Simulation summary

trigonal V4Ti3Nb2 (No. 164) by DFT (r2SCAN) (remark: doubtful) → average nearest-neighbor distance 2.370 Å, shortest V–neighbor distance in the first coordination shell 2.173 Å
orthorhombic Ru2ScBP (No. 63), on the lattice of YRu2BP by DFT (PBEsol) → average nearest-neighbor distance 2.156 Å, avg. NN distance at the Sc site (4 neighbors) 2.636 Å
Ti2SiGe (Pmmm), +1.5% shear strain between [001] and [100] by DFT (r2SCAN) → average nearest-neighbor distance 2.622 Å, shortest Si–neighbor distance in the first coordination shell 2.622 Å, longest Si–X distance (X = first-shell neighbor) 2.914 Å
trigonal Ga3As2Sb (No. 164), on the lattice of In3As2Sb by DFT (r2SCAN) → average nearest-neighbor distance 2.783 Å, avg. NN distance at the Ga site (6 neighbors) 2.934 Å
rhombohedral CuO (No. 160), +2.4% biaxial strain in the (0001) plane, other dimensions held by DFT (r2SCAN) → average nearest-neighbor distance 1.952 Å, shortest O–neighbor distance in the first coordination shell 1.951 Å, longest O–X distance (X = first-shell neighbor) 1.974 Å
cubic LaSb (No. 221), on the lattice of LaAs by DFT (r2SCAN) → average nearest-neighbor distance 3.240 Å, avg. NN distance at the Sb site (8 neighbors) 3.240 Å
orthorhombic CdSeO4 (No. 31), on the lattice of CdSO4 by DFT (PBEsol) → average nearest-neighbor distance 1.747 Å, avg. NN distance at the Se site (4 neighbors) 1.660 Å
trigonal Zn2Ni2NbTi (No. 164), +1.5% biaxial strain in the (0001) plane, other dimensions held by DFT (r2SCAN) → average nearest-neighbor distance 2.518 Å, shortest Zn–neighbor distance in the first coordination shell 2.494 Å, longest Zn–X distance (X = first-shell neighbor) 2.823 Å
trigonal HfSc2Ba3O9 (No. 164), +1% biaxial strain in the (0001) plane, other dimensions held by DFT (r2SCAN) → average nearest-neighbor distance 2.262 Å, shortest Sc–neighbor distance in the first coordination shell 2.108 Å, longest Sc–X distance (X = first-shell neighbor) 2.128 Å
monoclinic InSb3S2Te4 (No. 6), +2% biaxial strain in the (001) plane, other dimensions held by HSE06+D3 → average nearest-neighbor distance 2.736 Å, shortest In–neighbor distance in the first coordination shell 2.507 Å, longest In–X distance (X = first-shell neighbor) 3.591 Å
triclinic Zn3Cd2Te2O3 (No. 1), on the lattice of Mg2Zn3Te2O3 by hybrid DFT (HSE06) → average nearest-neighbor distance 2.119 Å, mean radius of the first coordination shell around the cadmium site 2.192 Å
SbTe2 (C2/m), on the lattice of AsTe2 by DFT (r2SCAN) → average nearest-neighbor distance 2.889 Å, avg. NN distance at the Sb site (5 neighbors) 2.981 Å
HfAu5Zn4 (P4/mmm), +2% biaxial strain in the (001) plane, other dimensions held by DFT (r2SCAN) → average nearest-neighbor distance 2.791 Å, shortest Zn–neighbor distance in the first coordination shell 2.767 Å, longest Zn–X distance (X = first-shell neighbor) 2.802 Å
orthorhombic Co2WHf3Ge3 (No. 38), on the lattice of Ti3WCo2Ge3 by DFT (PBEsol) → average nearest-neighbor distance 2.438 Å, avg. NN distance at the Hf site (11 neighbors) 2.762 Å
monoclinic Cr2Br7Cl (No. 8), on the lattice of Mo2Br7Cl by r2SCAN+rVV10 → average nearest-neighbor distance 2.435 Å, avg. NN distance at the Cr site (7 neighbors) 2.590 Å
LuBiO2 (R-3m), +1.5% uniaxial strain along [0001], other dimensions held by DFT (r2SCAN) → average nearest-neighbor distance 2.300 Å, shortest O–neighbor distance in the first coordination shell 2.259 Å, longest O–X distance (X = first-shell neighbor) 2.423 Å
Hf7AlC2N2 (Pmm2), +3% biaxial strain in the (001) plane, other dimensions held by DFT (r2SCAN) → average nearest-neighbor distance 2.217 Å, shortest Al–neighbor distance in the first coordination shell 2.030 Å, longest Al–X distance (X = first-shell neighbor) 2.096 Å
triclinic Sc2Si4O11 (No. 2), +1.6% uniaxial strain along [100], other dimensions held by r2SCAN+D3(BJ) → average nearest-neighbor distance 1.670 Å, shortest Sc–neighbor distance in the first coordination shell 1.820 Å, longest Sc–X distance (X = first-shell neighbor) 2.090 Å
orthorhombic Ni2PtMo3 (No. 65), on the lattice of Fe3PtNi2 by DFT (PBEsol) → average nearest-neighbor distance 2.502 Å, avg. NN distance at the Mo site (12 neighbors) 2.548 Å
YCr2Si2 (I4/mmm), +2% biaxial strain in the (001) plane, other dimensions held by DFT (PBEsol) → average nearest-neighbor distance 2.548 Å, shortest Cr–neighbor distance in the first coordination shell 2.425 Å, longest Cr–X distance (X = first-shell neighbor) 2.425 Å
cubic Nb15Ti (No. 221), +2.4% biaxial strain in the (110) plane, other dimensions held by DFT (r2SCAN) → average nearest-neighbor distance 2.872 Å, shortest Ti–neighbor distance in the first coordination shell 2.905 Å, longest Ti–X distance (X = first-shell neighbor) 2.936 Å
monoclinic Ni4PtFe (No. 12), +5.4% shear strain between [001] and [010] by DFT (PBEsol) → average nearest-neighbor distance 2.438 Å, shortest Pt–neighbor distance in the first coordination shell 2.497 Å, longest Pt–X distance (X = first-shell neighbor) 2.596 Å
monoclinic Ti2HfAlN4 (No. 10), on the lattice of ScHfTi2N4 by DFT (r2SCAN) → average nearest-neighbor distance 2.150 Å, avg. NN distance at the Al site (6 neighbors) 2.116 Å
monoclinic NiCo3Zr4Si4 (No. 6), +0.75% shear strain between [010] and [001] by DFT (r2SCAN) → average nearest-neighbor distance 2.453 Å, shortest Ni–neighbor distance in the first coordination shell 2.332 Å, longest Ni–X distance (X = first-shell neighbor) 2.533 Å
monoclinic NiLi3H6 (No. 12), on the lattice of Li3RhH6 by DFT (r2SCAN) → average nearest-neighbor distance 1.707 Å, avg. NN distance at the Ni site (6 neighbors) 1.559 Å
rhombohedral SrPbAsBr (No. 160), on the lattice of PbSrPBr by r2SCAN+rVV10 → average nearest-neighbor distance 2.967 Å, avg. NN distance at the As site (6 neighbors) 2.965 Å
tetragonal CoTa (No. 123), on the lattice of TaPd by DFT (r2SCAN) → average nearest-neighbor distance 2.798 Å, avg. NN distance at the Co site (12 neighbors) 2.832 Å
cubic Cu4AgTa (No. 216), on the lattice of TaRhCu4 by DFT (r2SCAN) → average nearest-neighbor distance 2.508 Å, avg. NN distance at the Ag site (16 neighbors) 2.811 Å
tetragonal Al2In3Sc2N7 (No. 107), on the lattice of Sc2In3Ga2N7 by DFT (r2SCAN) → average nearest-neighbor distance 2.160 Å, avg. NN distance at the Al site (6 neighbors) 2.220 Å
monoclinic BiMnCa2O6 (No. 12), -2.4% uniaxial strain along [010], other dimensions held by DFT (r2SCAN) → average nearest-neighbor distance 2.018 Å, shortest O–neighbor distance in the first coordination shell 1.892 Å, longest O–X distance (X = first-shell neighbor) 1.944 Å
tetragonal Cd2Zn4NiTi (No. 123), on the lattice of MnNiZn4Cd2 by DFT (PBEsol) → average nearest-neighbor distance 2.688 Å, avg. NN distance at the Ti site (12 neighbors) 2.777 Å
Sn3Se5Te (Cm), on the lattice of Mo3Se5Te by rev-vdW-DF2 → average nearest-neighbor distance 2.740 Å, avg. NN distance at the Sn site (6 neighbors) 2.881 Å